We ran r²SCAN molecular dynamics on one impact of a neutral 15 eV Ar atom on β-Si3N4(0001) (clean, reconstructed surface) (normal impact, 0.1 Å off the highest Si site, straight-line path 0.10 Å from an Si 0.6 Å beneath the top and 1.66 Å from an N at the top, slab temperature 0 K, depth zero at the host's top atom, positive beneath and negative above it) (remark: one trajectory, not a mean) and found that its kinetic energy of the impinging particle at a simulation time of 1.3 fs is 15.02 eV, its kinetic energy of the impinging particle at a simulation time of 8.9 fs is 14.95 eV, its kinetic energy of the impinging particle at a simulation time of 16.6 fs is 14.23 eV, its kinetic energy of the impinging particle at a simulation time of 24.8 fs is 10.63 eV, its kinetic energy of the impinging particle at a simulation time of 30.9 fs is 3.75 eV and its kinetic energy of the impinging particle at a simulation time of 47.2 fs is 1.01 eV.